Within r²SCAN, Ga$_{5}$AlSb$_{6}$ (Cm, monoclinic) (remark: doubtful: it includes the strain energy of another functional's geometry) is found to have a formation energy of -0.23 eV/atom. Within MACE-MPA-0 (machine-learned potential), Al$_{3}$InAs$_{4}$ (P$\bar{4}$3m, cubic) is found to have a formation energy of -0.41 eV/atom. Within r2SCAN+D4, a sheet of Bi2BrI5 (Cm) (1 layer) (remark: doubtful: it includes the strain energy of another functional's geometry) is found to have a formation energy of -0.77 eV/atom. Sc2AlInN4 (Cmmm) was studied in PBE, where its formation energy equals -1.08 eV/atom. Within PBE+rVV10L, AuCu2Sn (Ama2) (remark: doubtful: it includes the strain energy of another functional's geometry) is found to have a formation energy of -0.02 eV/atom. Within PET-MAD-S 1.6 (machine-learned potential), CsLaZnTe$_{3}$ (Cmcm, orthorhombic) is found to have a formation energy of -1.40 eV/atom. Within MACE-MPA-0 (machine-learned potential), AlNbO$_{4}$ (Cmc2$_{1}$, orthorhombic) is found to have a formation energy of -2.74 eV/atom. Within PET-OMat-S (machine-learned potential), Pt$_{3}$LiPd (P2/m, monoclinic) is found to have a formation energy of -0.33 eV/atom. Within BLYP, Mg14SiGeN12 (I222) (remark: doubtful: it includes the strain energy of another functional's geometry) is found to have a formation energy of -0.96 eV/atom. Within PET-MAD-S 1.6 (machine-learned potential), Ta$_{2}$W$_{2}$Mo (I4mm, tetragonal) is found to have a formation energy of -0.10 eV/atom. Within r²SCAN, Sc$_{3}$B$_{5}$P$_{8}$ (Pm, monoclinic) (remark: doubtful: it includes the strain energy of another functional's geometry) is found to have a formation energy of -0.47 eV/atom. Within LDA, a 2D sheet of Sb$_{2}$Te$_{3}$ (Pnma, orthorhombic) (1L) (remark: doubtful: it includes the strain energy of another functional's geometry) is found to have a formation energy of 0.01 eV/atom.